Calculations on the reaction ZnEt2 → ZnEt* + Et* (dissociative adsorption) on (2×1) oxygen-covered Mo(110) surface at half-monolayer coverage in threefold sites (1.12 nm² surface cell) with r2SCAN+rVV10 yield a transition-state Bader charge of the reacting Mo atom of 0.55 e, a transition-state Bader charge of the reacting Zn atom of 0.61 e and a transition-state Bader charge of the reacting C atom of -0.42 e.